Computed values

Task: estimate the HSE06 result for the oxygen-zirconium pair (O_i–Zr_Hf) in orthorhombic HfO2 [Pca2_1, no. 29] (charge -1, spin 1/2, about C1 symmetry, nucleus: Zr with 8 O at 2.05 to 2.32 Å, part of the defect, 4.3 Å from the atom with the most spin) (remark: this charge is never the stable one; the isotropic part is numerically unsure by about 3 MHz; the electron may be partly the host's own; the isotropic part lacks core polarization).
Answer: isotropic ⁹¹Zr hyperfine coupling a -9.22 MHz

Q: What does rev-vdW-DF2 + harmonic transition-state theory give for Si penetration into Al-terminated θ-CuAl2(001) (1.4 Si/nm², surface → subsurface (2.15–5 Å), most stable sites) (remark: not checked against measurements; rough, as the saddle is mainly a motion of other atoms; the saddle leads to a state with a displaced host atom)?
A: The log10 of the rate constant in s⁻¹ (200 °C) is -8.1, the log10 of the rate constant in s⁻¹ (300 °C) is -4.5 and the log10 of the rate constant in s⁻¹ (400 °C) is -1.9.

Task: estimate the harmonic transition-state theory on optB88-vdW//rev-vdW-DF2 result for the decomposition of RhCl(CO)2* to RhCl(CO)* + CO* on H-covered Al/Rh-terminated RhAl(110) at 11.9 H/nm² (simulation cell of 1.01 nm² in the surface plane) (remark: the same calculation in rev-vdW-DF2 missed its lab check on clean surfaces' barriers; the saddle has no imaginary mode on a rigid slab; may be too fast, as any rise to the separated fragments isn't counted).
Answer: log10 of the forward rate constant in s⁻¹ (200 °C) 3.2, log10 of the forward rate constant in s⁻¹ (300 °C) 4.9, log10 of the forward rate constant in s⁻¹ (400 °C) 6.1 and log10 of the reaction probability per collision from the gas (300 °C, if the layer doesn't block it) 0.0

Q: What does r²SCAN+rVV10//rev-vdW-DF2 give for the splitting of surface-bound TiBr4 into surface-bound TiBr3 and one bromine adatom on the Si termination of C54-TiSi2(111) precovered with CH3 at an areal density of 8.8 nm⁻² (simulation cell of 1.36 nm² in the surface plane) (remark: the same calculation in rev-vdW-DF2 missed its lab check on clean surfaces' barriers; the surface itself rearranges; the layer rearranges into a higher form than its reference, and a lower one may exist; may include a further rebuilding of the surface)?
A: The activation barrier from the adsorbed reactant is 1.41 eV and the energy of the transition state relative to the gas-phase reactant is 0.81 eV.

Q: What does HISS give for a V_O–N complex near the interface of SiO2 with Si(001), model 2 (0.8 Å deep in Si, measured from interface 1) (remark: one site in one model; one charge is only metastable; includes a wider rearrangement of the stack; its depth differs with its charge; the same calculation in HSE06 missed its lab check)?
A: The transition level above valence band of Si (0/-1) is 1.51 eV.

Q: What does r²SCAN on HSE06 geometries give for the hydrogen-lanthanum pair (H_i–La_Zr) in HfZrO4 [Pc, no. 7] (polar orthorhombic phase, Hf and Zr in alternate (001) planes, charge -1, spin 1/2, about C1 symmetry, nucleus: Hf with 7 O at 2.04 to 2.25 Å, 3.46 Å from the atom with the most spin) (remark: this charge is never the stable one)?
A: The net spin on the atom (in its Voronoi cell) is 0.011 electrons.

Q: What does PBE0-D3(BJ) on r²SCAN+rVV10 geometries give for the reaction Al-N + H2 → Al-H + H-N of one molecule with one Al-N bond in amorphous Al3O3N (at one 1.85 Å bond picked as typical, with the attacked Al bonded to 2 O and 2 N, and the leaving N to 4 Al at angles of 85°, 107° and 125° to the bond) (remark: the same calculation in r2SCAN+rVV10 missed its lab check on reaction energies; a learned potential made the glass; other bonds change too; the search is unsure in glasses with a metal; the attacked bond doesn't fully break)?
A: The reaction energy (from the free gas and the empty glass, negative if favourable) is 1.79 eV.

Task: estimate the DD-PBE0 on HSE06 geometries result for the antimony-platinum pair (Sb_Si–Pt_Si) in Si-I (charge 0, spin 1/2, about Cs symmetry, nucleus: Pt with 3 Si at 2.30 to 2.33 Å and 1 Sb at 2.55 Å, part of the defect and with the most spin).
Answer: net spin on the atom (in its Voronoi cell) 0.217 electrons

Task: estimate the optB88-vdW//rev-vdW-DF2 result for the elementary step Zn(Me-amd)(C2H5)* → Zn(C2H5)* + Me-amd* on the Ni(111) surface (Me-amd: N,N'-dimethylacetamidinate) (remark: the same calculation in rev-vdW-DF2 missed its lab check; no saddle was found on the path).
Answer: energy of the proposed path's top above the adsorbed reactant 0.00 eV and energy of the proposed path's top relative to the gas-phase reactant -2.60 eV

Q: What does r2SCAN give for the 78 O atoms in amorphous InZnO_x (In/Zn = 1/5) (undefected host, quenched structure no. 6) (remark: not checked against measurements; a learned potential made the glass)?
A: The mean initial-state O 1s binding-energy shift (of the 3 bonded to 2 In and 1 Zn, relative to the mean of all) is -0.32 eV, the mean initial-state O 1s binding-energy shift (of the 11 bonded to 2 In and 2 Zn, relative to the mean of all) is 0.02 eV, the mean initial-state O 1s binding-energy shift (of the 4 bonded to 1 In and 2 Zn, relative to the mean of all) is -0.39 eV, the mean initial-state O 1s binding-energy shift (of the 31 bonded to 1 In and 3 Zn, relative to the mean of all) is 0.04 eV and the mean initial-state O 1s binding-energy shift (of the 27 bonded to 4 Zn, relative to the mean of all) is 0.05 eV.

Q: What does PBEsol on HSE06 geometries give for a rhodium interstitial defect in corundum (Al2O3) (charge +2, spin 1/2, about Ci symmetry, nucleus: Rh with 6 O at 2.01 to 2.16 Å and 2 Al at 2.27 to 2.28 Å, part of the defect and with the most spin)?
A: The net spin on the atom (in its Voronoi cell) is 0.656 electrons.

Task: estimate the G0W0@ωB97X-D3(BJ)//ωB97X-D3(BJ) result for gaseous SiPhCl2 (name: dichloro(phenyl)silicon) (remark: not checked against measurements).
Answer: binding energy of occupied level 19 (counted from the highest, with levels of like energy grouped) 17.9 eV, binding energy of occupied level 20 (counted from the highest, with levels of like energy grouped) 20.0 eV, binding energy of occupied level 21 (counted from the highest, with levels of like energy grouped) 23.8 eV, binding energy of occupied level 22 (counted from the highest, with levels of like energy grouped) 25.1 eV, binding energy of occupied level 23 (counted from the highest, with levels of like energy grouped) 25.8 eV and binding energy of occupied level 24 (counted from the highest, with levels of like energy grouped) 26.7 eV

Task: estimate the r2SCAN result for the vacancy-sulfur pair (V_N–S_N) in w-AlN (charge -2, atom: S with 4 Al at 2.20 to 2.34 Å, part of the defect) (remark: leaves out electrons in basins with no nucleus).
Answer: Bader charge of S (ground state) -1.74 e

Task: estimate the optB88-vdW on rev-vdW-DF2 geometries result for an ordered monolayer of the amine C4H11N (R-NH2 → RNH2*, R = butyl) on bare rutile SnO2(110) (grafting density 4.66 molecules/nm², 2 per simulation cell) (remark: this kind of calculation missed its lab check; sensitive to the slab's thickness; such changes were mostly too negative; not every molecule is bonded to the surface).
Answer: change in work function on coating (the step in the vacuum level, with no band bending) -2.17 eV

Task: estimate the ωB97M-V//ωB97X-D3(BJ) result for the reactant complex of the gas-phase abstraction Ru(cymene)(chd) + OH → Ru(cyclo[CH2CHCHCHCHCH])(cymene) + H2O (doublet; chd: 1,3-cyclohexadiene, cymene: p-cymene) (remark: not checked against measurements).
Answer: enthalpy at 298 K relative to the separated reactants -148.0 kJ/mol

Task: estimate the PBEsol result for a single Ru adatom on Co-substituted Ta(110) (Co in 1/4 of the top layer) (remark: not checked against measurements; the adatom is metastable, as it's lower once it enters or rearranges the surface; it may sink or react before it hops; it's partly embedded in the top layer; the added element's arrangement is assumed).
Answer: hopping diffusion barrier in the easiest direction 1.285 eV and barrier for exchange with a surface atom 0.056 eV

Task: estimate the HSE06-D3(BJ)//r²SCAN+rVV10 result for the etch step SOCl2(g) → Cl (on 2 La) + SOCl (on 1 La and 1 O), with the surface's La-O formed (SOCl2 breaking its S-Cl bond) on h-La2O3(0001), bare (periodic slab with a lateral area of 1.20 nm²) (remark: not checked against measurements; the adsorbed state is a chemically bound adduct; the path starts from an adduct).
Answer: adsorption energy before reaction (negative if bound) -1.16 eV

Q: What does ωB97M-V//r²SCAN+rVV10 give for the reaction Ca* + 2 F* + Zn(C2H5)2(g) → Ca vacancy + CaF(C2H5)(g) + ZnF(C2H5)(g) at a top Ca atom (originally bonded to 7 F) on (111) surface of CaF2 (lateral cell area of 1.52 nm²) (remark: r2SCAN+rVV10 missed its lab check on which materials etch)?
A: The overall reaction energy per atom removed is 8.26 eV.

Q: What does PBEsol on HSE06 geometries give for the lithium-iron pair (Li_i–Fe_Ga) in wurtzite GaN [P6_3mc, no. 186] (charge +1, spin 5/2, about Cs symmetry, nucleus: Ga with 4 N at 1.94 to 1.95 Å, 3.19 Å from the atom with the most spin, mean of 2 alike, the lower in isotropic coupling's size of 2 such) (remark: the isotropic part lacks core polarization)?
A: The isotropic ⁶⁹Ga hyperfine coupling a is 9.67 MHz and the axial ⁶⁹Ga hyperfine coupling b (A∥ = a + 2b) is 1.28 MHz.

Q: What does RPBE//r²SCAN+rVV10 give for the reaction In(CH3)3(g) → In(CH3)2* + CH3* (dissociative adsorption) at two bonded surface atoms (bare Ge and bare Ge) on otherwise H-terminated Ge(110) (1.36 nm² slab cell) (remark: not checked against measurements)?
A: The adsorption energy before reaction (negative if bound) is 0.14 eV and the reaction energy (from the separated reactants to the product) is -1.19 eV.

Q: What does RPBE//rev-vdW-DF2 give for the reaction Ru(acac)2(CO)2* → Ru(CH3C(O)CC(CH3)O)(acac)(CO)2* + H* on Al-terminated RuAl(100) precovered with 11.2 H per nm² (1.61 nm² cell, acac: acetylacetonate) (remark: the barrier may be far too high, as the path may not begin at the reactant's lowest pose)?
A: The activation barrier from the adsorbed reactant is 1.89 eV and the energy of the transition state less that on the clean surface, both relative to the gas is 0.20 eV.

Q: What does B2GP-PLYP-D3(BJ)//ωB97X-D3(BJ) give for the gas-phase dissociation VEt3(OH) → VEt3 + OH (remark: not checked against measurements)?
A: The bond dissociation energy at 0 K is 4.53 eV.

Task: estimate the HSE06 result for Pt on Cd's site in Mg3CdTe4 [P-43m] (an ordered alloy) (remark: spin-orbit coupling matters here, and is left out; less sure for a partly filled d or f shell; the host's gap may be too narrow).
Answer: transition level above valence band (+1/0) 0.57 eV, transition level below conduction band (+1/0) 2.18 eV, transition level above valence band (0/-1) 1.55 eV, transition level below conduction band (0/-1) 1.21 eV, transition level above valence band (-1/-2) 2.39 eV and transition level below conduction band (-1/-2) 0.36 eV

Task: estimate the r²SCAN on HSE06 geometries result for the vacancy-niobium pair (V_O–Nb_Zr) in m-ZrO2 (charge -2, spin 1/2, on the O site with 4 Zr at a mean 2.21 Å, about C1 symmetry, nucleus: Zr with 6 O at 2.08 to 2.26 Å, 3.2 Å from the atom with the most spin) (remark: hardly checked against measurements for such a metal; the isotropic part lacks core polarization; in a test radical the isotropic part was over 25% off the all-electron value).
Answer: axial ⁹¹Zr hyperfine coupling b (A∥ = a + 2b) 1.45 MHz